Calculated properties

* Hf₂ZrS₂Se₄, 2D form, +0.75% uniaxial strain in its plane, at right angles to a shortest lattice vector: r2SCAN+rVV10 hole mass (harmonic mean over directions) 0.230 m_e
* n = 2 Ruddlesden–Popper Sr₃Ti₂O₇, -1% biaxial strain in the (001) plane: GGA-PBE hole mass (harmonic mean over directions) 1.427 m_e, energy relative to the unstrained cell 2.475 meV/atom, mean in-plane stress, positive in tension -2.956 GPa
* Sn₂Si₂SO₇ [Cm]: SCAN (remark: doubtful) hole mass (harmonic mean over directions) 1.115 m_e
* RuO4 [C2/c], +1.5% biaxial strain in the (100) plane: r2SCAN meta-GGA (remark: doubtful) hole mass (harmonic mean over directions) 4.277 m_e
* c-boron nitride: PBE+SOC hole mass (harmonic mean over directions) 0.524 m_e
* BaSrHfTiO6 [Pmmm], +2% biaxial strain in the (100) plane: r2SCAN meta-GGA (remark: doubtful) hole mass (harmonic mean over directions) 1.350 m_e
* PbSi₂N₄ [Pm], at 10 GPa: GGA-PBEsol (remark: doubtful) hole mass (harmonic mean over directions) 0.913 m_e
* LuScSi₂O₇ [C2]: WC hole mass (harmonic mean over directions) 3.008 m_e
* tungsten disulfide, 2D form: MS2 (remark: doubtful) hole mass (harmonic mean over directions) 0.409 m_e
* 8H-silicon carbide, +1.6% biaxial strain in the (0001) plane, other dimensions held: PBE+D3 hole mass (harmonic mean over directions) 0.504 m_e [experimental value: unstrained SiC (4H, P63mc): hole mass 1 m_e (300 K)]
* Sc₃AlO₆ [R3]: GGA-PBE (remark: doubtful) hole mass (harmonic mean over directions) 1.335 m_e
* β-gallium nitride, at 3 GPa: GGA-PBE hole mass (harmonic mean over directions) 0.346 m_e [experimental value: GaN (hexagonal, P63mc) at ambient pressure: hole mass 0.6 m_e (298 K)]